First-principles data

In2GaAlN4 (space group #6) / HSE / theoretical band gap 1.66 eV
LuFe2Si2 (space group I4/mmm) / PBEsol+SOC / theoretical band gap 0.00 eV
3C-SiC, strained +1.5% in shear between [110] and [001] / DD-RSH-CAM / theoretical band gap 2.37 eV [expt.: unstrained SiC (3C, F-43m): band gap 2.36 eV (approximate)]
Zr2InAl (space group P4/mmm) / HSE / theoretical band gap 0.00 eV
Na2Ga2OSe3 (space group C2) / GGA-PBEsol / theoretical band gap 1.68 eV
MgHg2TeSSe (space group #4) / HSE12 / theoretical band gap 1.56 eV
Pd3Au (space group #139), 8 GPa / HISS (remark: doubtful: it relaxed to a cell whose proportions differ from the given one's by over 8%) / theoretical band gap 0.00 eV
Cs3Au2Br (space group Immm), at 1 GPa / r2SCANh / theoretical band gap 3.25 eV